Computed values

- monoclinic zirconia, Ti_Zr-Si_Zr pair, charge -1, spin 1/2, about C1 symmetry, nucleus: Zr with 7 O at 2.07 to 2.25 Å, 3.37 Å from the atom with the most spin: PBEsol on HSE06 geometries (remark: hardly checked against measurements for such a metal; the isotropic part is numerically unsure by about 3 MHz; the isotropic part lacks core polarization) isotropic hyperfine parameter a for zirconium-91 -4.38 MHz
- HZO (HfZrO4) (space group Pc), Ti_Hf-La_Zr pair, polar orthorhombic phase, Hf and Zr in alternate (001) planes, charge -2, spin 1/2, about C1 symmetry, nucleus: Zr with 7 O at 2.05 to 2.26 Å, 3.47 Å from the atom with the most spin: DD-PBE0 on HSE06 geometries (remark: hardly checked against measurements for such a metal; the isotropic part is numerically unsure by about 3 MHz; the isotropic part lacks core polarization) isotropic hyperfine parameter a for zirconium-91 -2.77 MHz
- zirconium silicate (ZrSiO4) (space group I4_1/amd), P_Si center, charge 0, spin 1/2, about Cs symmetry, nucleus: Zr with 8 O at 2.19 to 2.33 Å, with the most spin: PBEsol on HSE06 geometries (remark: hardly checked against measurements for such a metal; this charge is never the stable one; not a gapped ground state in this method; much of the isotropic part may be the PAW potential's error; the isotropic part is numerically unsure by about 3 MHz; the orbital term is left out, and may be large; the isotropic part lacks core polarization) isotropic hyperfine parameter a for zirconium-91 83.2 MHz